Calculated properties

We ran PBEsol+DMFT on Co3Au3Ag2 (Pm) (on the lattice of Co3Au3In2) and found that its maximum long-time d-shell magnetic moment in the paramagnetic phase is 1.828 μ_B and its maximum equal-time d-shell moment is 1.941 μ_B. When MoW2Se3Te3 (P3m1) is calculated with PBEsol+DMFT, the maximum long-time d-shell magnetic moment in the paramagnetic phase is 0.119 μ_B, the maximum equal-time d-shell moment is 1.815 μ_B and the quasi-particle mass in units of the bare band mass is 1.050. We ran PBEsol+DMFT on VNi4S4 (I-42m) and found that its maximum long-time d-shell magnetic moment in the paramagnetic phase is 0.250 μ_B, its maximum equal-time d-shell moment is 1.830 μ_B and its quasi-particle mass in units of the bare band mass is 1.714. We ran PBEsol+DMFT on ZrCoGe (zirconium cobalt germanide) (P6₃/mmc) and found that its maximum long-time d-shell magnetic moment in the paramagnetic phase is 0.246 μ_B, its maximum equal-time d-shell moment is 1.441 μ_B and its quasi-particle mass in units of the bare band mass is 1.295. We ran PBEsol+DMFT on TiSi (titanium silicide) (P2₁3) and found that its maximum long-time d-shell magnetic moment in the paramagnetic phase is 0.173 μ_B, its maximum equal-time d-shell moment is 1.640 μ_B and its quasi-particle mass in units of the bare band mass is 1.156. We ran PBEsol+DMFT on B₂Co₂LaO₃Y₂ (I4/mmm) and found that its maximum long-time d-shell magnetic moment in the paramagnetic phase is 0.043 μ_B, its maximum equal-time d-shell moment is 1.343 μ_B and its quasi-particle mass in units of the bare band mass is 1.102. We ran PBEsol+DMFT on intermetallic Fe₄Pt₄Ni (I4/mmm) (at 8 GPa) and found that its maximum long-time d-shell magnetic moment in the paramagnetic phase is 2.263 μ_B and its maximum equal-time d-shell moment is 2.634 μ_B. When GdPd₃B (gadolinium palladium boride) (Pm3̄m) is calculated with PBEsol+DMFT, the maximum long-time d-shell magnetic moment in the paramagnetic phase is 0.029 μ_B, the maximum equal-time d-shell moment is 0.791 μ_B and the quasi-particle mass in units of the bare band mass is 1.020. When intermetallic ZrRuMnAl (F4̄3m) (-0.8% uniaxial strain along [001]) is calculated with PBEsol+DMFT, the maximum long-time d-shell magnetic moment in the paramagnetic phase is 2.217 μ_B and the maximum equal-time d-shell moment is 2.726 μ_B. We ran PBEsol+DMFT on intermetallic Co₂PtCu₂ (R3̄m) and found that its maximum long-time d-shell magnetic moment in the paramagnetic phase is 1.259 μ_B, its maximum equal-time d-shell moment is 1.754 μ_B and its quasi-particle mass in units of the bare band mass is 3.374. When intermetallic Ru₂Co₂Ni₅ (C2/m) is calculated with PBEsol+DMFT, the maximum long-time d-shell magnetic moment in the paramagnetic phase is 0.641 μ_B, the maximum equal-time d-shell moment is 1.593 μ_B and the quasi-particle mass in units of the bare band mass is 1.782. We ran PBEsol+DMFT on Ti4Pt5Al (P4/mmm) and found that its maximum long-time d-shell magnetic moment in the paramagnetic phase is 0.245 μ_B, its maximum equal-time d-shell moment is 1.633 μ_B and its quasi-particle mass in units of the bare band mass is 1.246. We ran PBEsol+DMFT on intermetallic MnCoPt₆ (P4mm) and found that its maximum long-time d-shell magnetic moment in the paramagnetic phase is 3.933 μ_B and its maximum equal-time d-shell moment is 4.047 μ_B. When CoTeO (P4/nmm) is calculated with PBEsol+DMFT, the maximum long-time d-shell magnetic moment in the paramagnetic phase is 0.786 μ_B, the maximum equal-time d-shell moment is 1.643 μ_B and the quasi-particle mass in units of the bare band mass is 2.099. We ran PBEsol+DMFT on NiP₂Si (Ima2) and found that its maximum long-time d-shell magnetic moment in the paramagnetic phase is 0.116 μ_B, its maximum equal-time d-shell moment is 1.032 μ_B and its quasi-particle mass in units of the bare band mass is 1.215. When intermetallic Mn₆Pd₅Ni (Immm) is calculated with PBEsol+DMFT (remark: not the ground state), the maximum long-time d-shell magnetic moment in the paramagnetic phase is 3.943 μ_B and the maximum equal-time d-shell moment is 4.025 μ_B. We ran PBEsol+DMFT on L21 Co₂FeGe (+2% biaxial strain in the (001) plane, other dimensions held) and found that its maximum long-time d-shell magnetic moment in the paramagnetic phase is 2.572 μ_B and its maximum equal-time d-shell moment is 2.761 μ_B. We ran PBEsol+DMFT on intermetallic Ni₂AgCu₅ (C2/m) (+2% uniaxial strain along [001]) and found that its maximum long-time d-shell magnetic moment in the paramagnetic phase is 0.222 μ_B, its maximum equal-time d-shell moment is 1.005 μ_B and its quasi-particle mass in units of the bare band mass is 1.711. We ran PBEsol+DMFT on TiSnVS6 (P-31c) and found that its maximum long-time d-shell magnetic moment in the paramagnetic phase is 0.851 μ_B, its maximum equal-time d-shell moment is 1.907 μ_B and its quasi-particle mass in units of the bare band mass is 1.697. We ran PBEsol+DMFT on MnS (manganese sulfide) (P4₂/mnm) (at 7.5 GPa) and found that its maximum long-time d-shell magnetic moment in the paramagnetic phase is 4.287 μ_B and its maximum equal-time d-shell moment is 4.366 μ_B. We ran PBEsol+DMFT on intermetallic TiAg₅ (P4/mmm) and found that its maximum long-time d-shell magnetic moment in the paramagnetic phase is 0.642 μ_B, its maximum equal-time d-shell moment is 1.788 μ_B and its quasi-particle mass in units of the bare band mass is 1.401. We ran PBEsol+DMFT on W₃VSe₈ (tungsten vanadium selenide) (P6̄m2) (-1.6% biaxial strain in the (10-10) plane) and found that its maximum long-time d-shell magnetic moment in the paramagnetic phase is 0.567 μ_B, its maximum equal-time d-shell moment is 1.879 μ_B and its quasi-particle mass in units of the bare band mass is 1.511. When Mn₂VS₄ (manganese vanadium sulfide) (C2/m) is calculated with PBEsol+DMFT, the maximum long-time d-shell magnetic moment in the paramagnetic phase is 2.418 μ_B and the maximum equal-time d-shell moment is 2.894 μ_B. When Ge₂Pd₃RuSi₂ (P4mm) (+0.75% biaxial strain in the (001) plane) is calculated with PBEsol+DMFT, the maximum long-time d-shell magnetic moment in the paramagnetic phase is 0.370 μ_B, the maximum equal-time d-shell moment is 1.467 μ_B and the quasi-particle mass in units of the bare band mass is 1.575. When intermetallic SrRu₂Pb₂ (I4/mmm) is calculated with PBEsol+DMFT, the maximum long-time d-shell magnetic moment in the paramagnetic phase is 0.162 μ_B, the maximum equal-time d-shell moment is 1.484 μ_B and the quasi-particle mass in units of the bare band mass is 1.209. When intermetallic Pd₂Ir₃Ni₂ (R3m) is calculated with PBEsol+DMFT, the maximum long-time d-shell magnetic moment in the paramagnetic phase is 0.226 μ_B, the maximum equal-time d-shell moment is 1.051 μ_B and the quasi-particle mass in units of the bare band mass is 1.222. We ran PBEsol+DMFT on V2Au3 (I4/mmm) (on the lattice of Nb2Au3) and found that its maximum long-time d-shell magnetic moment in the paramagnetic phase is 2.381 μ_B and its maximum equal-time d-shell moment is 2.863 μ_B. When W₅MoN₆ (tungsten molybdenum nitride) (P3m1) (-1% biaxial strain in the (0001) plane) is calculated with PBEsol+DMFT, the maximum long-time d-shell magnetic moment in the paramagnetic phase is 0.135 μ_B, the maximum equal-time d-shell moment is 1.748 μ_B and the quasi-particle mass in units of the bare band mass is 1.020. When HfFe2B2 (I4/mmm) (-0.75% biaxial strain in the (001) plane) is calculated with PBEsol+DMFT, the maximum long-time d-shell magnetic moment in the paramagnetic phase is 0.786 μ_B, the maximum equal-time d-shell moment is 1.885 μ_B and the quasi-particle mass in units of the bare band mass is 1.964. When Ta2Mn3Al (P4/mmm) (-3.6% biaxial strain in the (110) plane) is calculated with PBEsol+DMFT, the maximum long-time d-shell magnetic moment in the paramagnetic phase is 0.648 μ_B, the maximum equal-time d-shell moment is 1.951 μ_B and the quasi-particle mass in units of the bare band mass is 1.604. We ran PBEsol+DMFT on Nb2Pd (Fmmm) and found that its maximum long-time d-shell magnetic moment in the paramagnetic phase is 0.028 μ_B, its maximum equal-time d-shell moment is 1.744 μ_B and its quasi-particle mass in units of the bare band mass is 1.109. We ran PBEsol+DMFT on BaFe₄O₇ (barium iron oxide) (P6₃/m) (+2.25% uniaxial strain along [1-100], other dimensions held) (remark: not the ground state) and found that its maximum long-time d-shell magnetic moment in the paramagnetic phase is 4.731 μ_B and its maximum equal-time d-shell moment is 4.756 μ_B.